{"compound": "CaH2GeO4", "space_group": "I-42d", "method": "mBJ", "electron effective mass [m_e]": 0.57}
{"compound": "orthorhombic Mg5 S7 Zn2", "space_group": "Immm", "method": "r²SCAN", "electron effective mass [m_e]": 0.48}
{"compound": "rhombohedral B1 Be2 F2 O3 Rb1", "space_group": "R32", "system": "uniaxial strain ∥ [0001]: -1%", "method": "mBJ", "electron effective mass [m_e]": 0.64}
{"compound": "trigonal ordered Sn0.2Si0.8C", "space_group": "P3m1", "system": "(0001) in-plane biaxial strain of +1.5%", "method": "vdW-DF-C09", "electron effective mass [m_e]": 0.33}
{"compound": "orthorhombic sodium metasilicate", "space_group": "Cmc2_1", "method": "PBEsol+D3", "electron effective mass [m_e]": 0.47}
{"compound": "hexagonal C1 Ca1 F1 K1 O3", "space_group": "P-6m2", "system": "+2% biaxial (0001) strain at constant perpendicular cell length", "method": "revTPSS", "electron effective mass [m_e]": 0.61}
{"compound": "monoclinic Ge6 Si5 Sn1", "space_group": "C2", "system": "+2% biaxial (010) strain at constant perpendicular cell length", "method": "GFN1-xTB (tight binding)", "electron effective mass [m_e]": 0.40}
{"compound": "tetragonal B2 Te5", "space_group": "I4/m", "method": "GGA-PBEsol", "electron effective mass [m_e]": 0.34}
{"compound": "InGa2AlTe4", "space_group": "P3m1", "method": "vdW-DF-cx", "remark": "doubtful: the gap is so narrow that the bands may be inverted", "electron effective mass [m_e]": 0.28}
{"compound": "monoclinic ordered SnS0.25Se0.25Te0.5", "space_group": "Pm", "method": "rev-vdW-DF2", "remark": "doubtful", "electron effective mass [m_e]": 0.22}
{"compound": "trigonal ordered HgBeS1.5Se0.5", "space_group": "P3m1", "method": "r²SCAN", "electron effective mass [m_e]": 0.15}
{"compound": "monoclinic Al3 As1 Sb2", "space_group": "Cm", "method": "r²SCAN", "electron effective mass [m_e]": 0.14}